When the complex formed by a fluorine-for-oxygen substitution and a barium-for-hafnium substitution in baddeleyite-type HfO2 (charge 0, spin 1/2, on the O site with 3 Hf at a mean 2.08 Å, about C1 symmetry, nucleus: Hf with 7 O at 1.98 to 2.36 Å, 2.27 Å from the atom with the most spin) is calculated with DD-PBE0 on HSE06 geometries (remark: this charge is never the stable one; the isotropic part lacks core polarization), the ¹⁷⁷Hf isotropic hyperfine parameter a_iso is -20.0 MHz and the axial part (A∥ − A_iso)/2 of the ¹⁷⁷Hf hyperfine tensor is -0.60 MHz.